Simulation summary

| compound | symmetry | case | method | remark | Mo-rich equilibrium activation enthalpy of diffusion via V_Mo, with its most stable site as the zero of energy [eV] | equilibrium activation energy for diffusion by the Mo vacancy mechanism, relative to its most stable site (Si-rich limit) [eV] |
|---|---|---|---|---|---|---|
| Mo3Si | Pm-3n | dissolved Bi, rich limits set by the pure elements or spontaneous vacancies, ignoring other compounds | PBEsol on r2SCAN geometries | the same calculation in r2SCAN missed its lab check; this route is in doubt | 6.49 | 4.02 |